PW91 predicts that hexagonal Na3P (P63/mmc, hexagonal) has a lowest optical phonon at the zone centre (negative if imaginary) of -102.1 cm⁻¹.

PBE0@PBE gives Mg3B2O6 (Pnnm) (-4.5% biaxial strain in the (010) plane) a calculated band gap of 8.24 eV.